Compound  Symmetry  Theory  Result
MnSn2F6  C2/c, no. 15  r2SCAN+U+rVV10  field gradient Vzz (Mn) -3.36 ×10²¹ V/m²; field gradient's asymmetry (Mn) 0.48; quadrupole coupling size (Mn) 26.8 MHz; highest NQR line (Mn) 7.72 MHz; field gradient Vzz (Sn) -15.7 ×10²¹ V/m²; field gradient's asymmetry (Sn) 0.57
Fe4GaAl3  Pmmm, no. 47  r²SCAN  field gradient Vzz (Ga) -2.63 ×10²¹ V/m²; field gradient's asymmetry (Ga) 0.28; quadrupole coupling size (Ga) 10.9 MHz; highest NQR line (Ga) 5.51 MHz
Zr2GeSiTe2  P-4m2, no. 115  r2SCAN+rVV10  field gradient Vzz (Zr) 2.26 ×10²¹ V/m²; field gradient's asymmetry (Zr) 0.36; quadrupole coupling size (Zr) 9.61 MHz; highest NQR line (Zr) 2.82 MHz; field gradient Vzz (Ge) -15.4 ×10²¹ V/m²; field gradient's asymmetry (Ge) 0.00
YbCuSb2  P4/nmm, no. 129  r²SCAN  field gradient Vzz (Cu) 0.04 ×10²¹ V/m²; field gradient's asymmetry (Cu) 0.00; quadrupole coupling size (Cu) 0.219 MHz; highest NQR line (Cu) 0.109 MHz